Task: estimate the r2SCAN result for Y2NiGa3 [Pmm2].
Answer: width of the photon-energy range with hyperbolic dispersion 0.00 eV and average imaginary part of the interband relative permittivity (800–2500 nm) 29

Task: estimate the r2SCAN result for CuAuZn2 [I4/mmm].
Answer: width of the photon-energy range with hyperbolic dispersion 0.00 eV and average imaginary part of the interband relative permittivity (800–2500 nm) 16

Q: What does r2SCAN give for Ca3Ir4Ga7 [C2/m]?
A: The width of the photon-energy range with hyperbolic dispersion is 0.00 eV and the average imaginary part of the interband relative permittivity (800–2500 nm) is 43.

Task: estimate the r2SCAN result for MgRh4Zn2Ga [P4/mmm].
Answer: width of the photon-energy range with hyperbolic dispersion 0.00 eV and average imaginary part of the interband relative permittivity (800–2500 nm) 17

Q: What does r2SCAN give for SrScAg2 [P4/mmm]?
A: The width of the photon-energy range with hyperbolic dispersion is 0.00 eV and the average imaginary part of the interband relative permittivity (800–2500 nm) is 22.

Q: What does r2SCAN give for Li5Hg3 [Cmmm]?
A: The width of the photon-energy range with hyperbolic dispersion is 0.00 eV and the average imaginary part of the interband relative permittivity (800–2500 nm) is 41.

Task: estimate the r2SCAN result for BaAu2Al3 [C2/m].
Answer: width of the photon-energy range with hyperbolic dispersion 0.00 eV and average imaginary part of the interband relative permittivity (800–2500 nm) 41

Q: What does r2SCAN give for CoNi2 [I4/mmm]?
A: The width of the photon-energy range with hyperbolic dispersion is 0.00 eV and the average imaginary part of the interband relative permittivity (800–2500 nm) is 38.

Task: estimate the r2SCAN result for CaPdAu [Imma].
Answer: width of the photon-energy range with hyperbolic dispersion 0.00 eV and average imaginary part of the interband relative permittivity (800–2500 nm) 40

Q: What does r2SCAN give for NiCuZn [Imm2]?
A: The width of the photon-energy range with hyperbolic dispersion is 0.00 eV and the average imaginary part of the interband relative permittivity (800–2500 nm) is 27.

Task: estimate the r2SCAN result for Ca2Ni3IrGa4 [P-4m2].
Answer: width of the photon-energy range with hyperbolic dispersion 0.00 eV and average imaginary part of the interband relative permittivity (800–2500 nm) 46

Q: What does r2SCAN give for Ba2Ag7Zn [P-4m2]?
A: The width of the photon-energy range with hyperbolic dispersion is 0.00 eV and the average imaginary part of the interband relative permittivity (800–2500 nm) is 36.

Task: estimate the r2SCAN result for WPd4Cu [Pmmm].
Answer: width of the photon-energy range with hyperbolic dispersion 0.00 eV and average imaginary part of the interband relative permittivity (800–2500 nm) 44

Task: estimate the r2SCAN result for Ca3AgAu3 [Imm2].
Answer: width of the photon-energy range with hyperbolic dispersion 0.00 eV and average imaginary part of the interband relative permittivity (800–2500 nm) 24

Task: estimate the r2SCAN result for IrCuZn2 [Pmmn].
Answer: width of the photon-energy range with hyperbolic dispersion 0.00 eV and average imaginary part of the interband relative permittivity (800–2500 nm) 41

Task: estimate the r2SCAN result for Cu5GeP [P4/mmm].
Answer: width of the photon-energy range with hyperbolic dispersion 0.00 eV and average imaginary part of the interband relative permittivity (800–2500 nm) 21